First-principles data

Task: estimate the DFT (PBEsol) result for the B(i) defect in Si (q = -1) (remark: rough, as its electronic state depends on the k-points; sensitive to a small gap between the defect's levels).
Answer: k_stretch(B–Si) for the nearest Si 10.2 eV/Å², k_stretch(B–Si) for the 2nd closest Si atom to B 9.5 eV/Å² and B–Si stretching force constant for the 3rd to 4th nearest Si atoms 5.5 eV/Å²